- clean Co(0001) surface, surface Co atom (bonded to 9 Co, and to C of the adsorbate; 0.1 Å above the adsorbate-free surface's top heavy atom; one of 6 alike) beside reacted InMe3 (split into CH3In (on Co) and 2 × CH3 (on Co)), areal coverage of 1.19 per square nanometer: r2SCAN ΔSCF on r2SCAN+rVV10 geometries (remark: its lab check passed, but had no case like this; its calibration, in a metal, may not carry over; other products may be lower; about the mean of a spin-split line) Co 2p3/2 core-level binding energy relative to E$_{F}$ (calibrated against one experimental peak) 778.38 eV